First-principles data

HSE06 on r2SCAN geometries gives an In atom (bonded to 5 O and 1 H; to 6 O without the defect; 2.11 Å from the defect) at an O vacancy holding one H (charge +1; as H on metal; the missing O was bonded to 2 In and 1 Zn; nearest metals In at 1.7 Å, In at 2.4 Å, Ga at 3.1 Å, Zn at 3.3 Å and In at 3.6 Å) in low-density amorphous InGaZnO4 (4.75 g/cm³) (remark: such values missed their lab check, which had only other elements; a learned potential made the glass) a ¹¹⁵In nuclear quadrupole coupling constant (C_Q) of 212 MHz.
PBEsol on rescaled r2SCAN geometries predicts that a free-standing [010] nanowire (d = 1.06 nm) of orthorhombic RhSi (rhodium silicide) [Pnma, No. 62] (wire stoichiometry Rh10Si10, 20 atoms in the 1D unit cell) (remark: not checked against measurements; partly reconstructed from the ideal cut) has an energy per atom relative to the bulk crystal at 0 K of 0.797 eV per atom and an excess energy per unit nominal surface area at 0 K of 2.50 J m-2.
ωB97X-D3(BJ) predicts that the activated complex in the gas-phase reaction between NH3 and SiF(OSiH3)3 yielding HF and Si(NH2)(OSiH3)3 (singlet path; second reactant: a molecular model of a fluoride; surface modeled: silica) has an imaginary frequency magnitude of 220 cm⁻¹ and a Σq_Hirshfeld (atoms of reactant 1) of 0.35 e.
r2SCAN+rVV10//rev-vdW-DF2 predicts that the H2/Pt(111) adsorption system (remark: the same calculation in rev-vdW-DF2 missed its lab check on binding energies) has a G_ads (harmonic), 10 Pa, 200 °C of 0.62 eV, a G_ads (harmonic), 10 Pa, 300 °C of 0.76 eV and a G_ads (harmonic), 10 Pa, 400 °C of 0.89 eV.
transition-state theory on rev-vdW-DF2//r2SCAN+rVV10 predicts that GaCl3 adsorbed on clean TiN(100) surface (cell footprint 1.16 nm², gas pressure set to 10 Pa) (remark: not checked against measurements; the adsorbed molecule has a nearly broken bond) has a lg θeq for molecular adsorption at 250 °C, with no reactions considered of 0.0.
r2SCAN+rVV10 gives the etch step (*Si)2(*SiH)SiCl + HF(g) → (*Si)2SiClF + *SiH2 (HF breaking the Si-Si dimer bond) on Si(100)-2×1 with the dangling bond of every dimer atom saturated by one H (1.18 nm² surface cell) an equilibrium length of the product's new Si-F bond of 1.61 Å and an equilibrium length of the product's new Si-H bond of 1.48 Å.
r2SCAN+rVV10 gives one NH3 molecule in a-SiO2 (normal density, bond-switching model) (at the bottleneck of one cell, in a ring of 8 Si and 8 O atoms, centered 1.9 Å from the nearest atom of the unperturbed glass, shortest contact N–Si 2.04 Å) (remark: the glass is a bond-switching model) a length of the jump through the saddle point of 4.5 Å, a maximum host-atom displacement between the endpoints of the migration step of 0.4 Å, a diffusion barrier of that individual hop from its less stable site, with coarser settings of 0.70 eV and a hopping barrier for that one jump from its deeper minimum, using coarser settings of 0.83 eV.
r²SCAN gives molybdenum in an interstitial position in zincblende gallium phosphide [F-43m, No. 216] a molybdenum Bader net charge at a total defect charge of +2 of 0.79 e, a molybdenum Bader net charge at a total defect charge of +1 of 0.62 e and a molybdenum Bader net charge at a total defect charge of 0 of 0.46 e.
harmonic transition-state theory on rev-vdW-DF2 predicts that SiI3(ads) → SiI2(ads) + I(ads) on Si-terminated tetragonal MoSi2(112) (remark: this method missed its lab check on barriers) has a log10 k_fwd (s⁻¹) at 200 °C of 10.7, a log10 k_fwd (s⁻¹) at 300 °C of 11.2 and a log10 k_fwd (s⁻¹) at 400 °C of 11.5.
r²SCAN predicts that an O atom (neighbours Ga at 1.89 Å (which has 4 O), Ga at 2.02 Å (5 O), In at 2.19 Å (7 O), In at 2.23 Å (6 O)) in amorphous In-Ga oxide (In:Ga = 2:1) (defect-free, quenched sample 2) (remark: not checked against measurements; a learned potential made the glass) has an O 1s XPS binding energy shift (initial-state approximation) referenced to the mean of all O sites in the defect-free film of 0.67 eV.
r2SCAN+rVV10 predicts that wurtzite-type AlN with calcium substituted on 8.33% and zirconium on 8.33% of the cation sites ((0001) film, 0% biaxial strain, one Al40Ca4Zr4N48 SQS) has a Q_Bader(Al), mean of 2.49 e, a Q_Bader(Ca), mean of 1.43 e, a Q_Bader(Zr), mean of 2.30 e and a Q_Bader(N), mean of -2.39 e.
harmonic transition-state theory on rev-vdW-DF2 gives the reaction cyclo[C(C(C)(CH3))CHCHC(CH2)CHCH]* → cyclo[C(C(C)(CH3))CHCC(CH2)CHCH]* + H* on Ru(0001) (remark: this method missed its lab check on barriers) a log10 k_fwd (s⁻¹) at 200 °C of 5.5, a log10 k_fwd (s⁻¹) at 300 °C of 6.9, a log10 k_fwd (s⁻¹) at 400 °C of 7.9 and a log10 of the site-normalized backward rate constant in s⁻¹ at unit coverages, 300 °C of 8.1.